germanium nitride [I-43d, #220]
functional: PBE
energy difference ΔE with respect to the P63/m phase: 61.68 meV/atom

γ-silicon nitride [Fd-3m, #227]
functional: PET-OMat-S+D3(BJ) (machine-learned potential)
energy difference ΔE with respect to the P63/m phase: 85.22 meV/atom